Simulation summary

When wittichenite (BiCu₃S₃) (with r2SCAN cell and atomic positions) is calculated with hybrid DFT (HSE06), the theoretical E_g is 1.71 eV. When it is measured, the optical gap is 1.4 eV (direct forbidden Tauc fit, optical absorption).